Simulation summary

Task: estimate the DFT-r2SCAN result for a Ga atom (neighbours O at 1.87, 1.88, 1.94 and 2.08 Å; H at 1.71 Å; nearest metal Zn at 2.90 Å; 1.71 Å from the defect) at an O vacancy holding one H (charge -1; as H on metal; the missing O was bonded to 1 In and 2 Ga; nearest metals In at 1.8 Å, Ga at 1.8 Å, Ga at 2.4 Å, Zn at 2.8 Å and In at 2.9 Å) in amorphous mixed oxide of indium, gallium and zinc in the atomic proportions 2:3:1 (remark: such values missed their lab check; a learned potential made the glass; metals trap two of the electrons, and in HSE06 such forms are almost never as stable as charge +1).
Answer: gallium-71 quadrupolar coupling C_Q 31.8 MHz and quadrupolar asymmetry 0.18

Task: estimate the HSE06 on r²SCAN geometries result for a Ga atom (bonded to 5 O; 3.80 Å from the defect) at an O vacancy holding two H (charge 0; as two H on metals; the missing O was bonded to 3 Ga; nearest metals Ga at 1.8 Å, Ga at 1.9 Å, Ga at 2.0 Å, Ga at 2.8 Å and Ga at 3.2 Å) in amorphous Ga2O3 (remark: such values missed their lab check; a learned potential made the glass).
Answer: gallium-71 quadrupolar coupling C_Q 11.2 MHz

Task: estimate the LAK on r²SCAN geometries result for a Ga atom (bonded to 5 O at 1.81 to 2.08 Å) in amorphous Ga-Zn oxide (Ga:Zn = 1:2) (defect-free, quenched sample 5) (remark: such values missed their lab check; a learned potential made the glass).
Answer: gallium-71 quadrupolar coupling C_Q -23.7 MHz

Task: estimate the r²SCAN with semicore states result for a Ga atom (bonded to 4 O at 1.81 to 1.89 Å) in indium gallium oxide (amorphous, 3 In per 1 Ga) (undefected host, quenched structure no. 8) (remark: such values missed their lab check; a learned potential made the glass).
Answer: gallium-71 quadrupolar coupling C_Q -18.9 MHz

Q: What does HSE06 on r²SCAN geometries give for a Ga atom (bonded to 4 O; to 5 O without the defect; 3.37 Å from the defect) at interstitial H (charge -1; as a hydroxyl; nearest metals Zn at 2.3 Å, In at 2.6 Å, Ga at 2.8 Å, In at 2.9 Å and Zn at 3.0 Å) in amorphous mixed oxide of indium, gallium and zinc in the atomic proportions 5:1:3 (remark: such values missed their lab check; a learned potential made the glass; it may ionize in a larger cell; metals trap two of the electrons, and in HSE06 such forms are almost never as stable as charge +1)?
A: The gallium-71 quadrupolar coupling C_Q is 15.4 MHz.

Q: What does HSE06 on r²SCAN geometries give for a Ga atom (bonded to 4 O; 3.91 Å from the defect) at interstitial H (charge -1; as a hydroxyl; nearest metals Ga at 2.5 Å, Ga at 2.7 Å, Ga at 3.1 Å, Ga at 3.3 Å and Ga at 3.3 Å) in gallium zinc oxide (amorphous, 2 Ga per 1 Zn) (remark: such values missed their lab check; a learned potential made the glass; metals trap two of the electrons; includes a lasting rearrangement of the glass)?
A: The gallium-71 quadrupolar coupling C_Q is -14.1 MHz.

Q: What does LAK on r²SCAN geometries give for a Ga atom (neighbours O at 1.87, 1.91, 1.92 and 1.99 Å; H at 1.80 Å; nearest metal Zn at 2.84 Å; 1.8 Å from the defect) at interstitial H (charge -1; as H on metal; nearest metals Ga at 1.8 Å, In at 1.9 Å, Ga at 2.6 Å, In at 2.8 Å and Zn at 3.5 Å) in a-InGaZnO$_4$ (cooling rate 3 K/ps) (remark: such values missed their lab check; a learned potential made the glass; usually not the lowest form at this charge; includes a lasting rearrangement of the glass)?
A: The gallium-71 quadrupolar coupling C_Q is 12.0 MHz and the quadrupolar asymmetry is 0.72.

Q: What does HSE06 on r²SCAN geometries give for a Ga atom (bonded to 4 O; 3.55 Å from the defect) at an O vacancy (charge 0; the missing O was bonded to 2 Ga and 1 Zn; nearest metals Ga at 1.5 Å, Ga at 1.6 Å, Zn at 2.4 Å, Ga at 3.3 Å and Zn at 3.5 Å) in amorphous mixed oxide of indium, gallium and zinc in the atomic proportions 1:3:6 (remark: such values missed their lab check; a learned potential made the glass)?
A: The gallium-71 quadrupolar coupling C_Q is 18.2 MHz.